According to r²SCAN+D3(BJ), W₂ReS₃Se₃ (No. 8) has a DOS near EF (about ±0.2 eV) of 0.485 states/eV per atom.

At the DFT (PBEsol) level, V₂RhPt₃ (No. 25) shows a DOS near EF (about ±0.2 eV) of 0.801 states/eV per atom, a polycrystalline shear modulus in the Voigt-Reuss-Hill approximation of 123.5 GPa, a Young's modulus (Voigt–Reuss–Hill average) of 322.4 GPa, a Poisson's ratio νH in the Hill approximation of 0.305, a longitudinal sound speed in the polycrystalline material of 5.304 km s⁻¹ and a transverse wave speed cT in a polycrystalline solid of 2.809 km s⁻¹.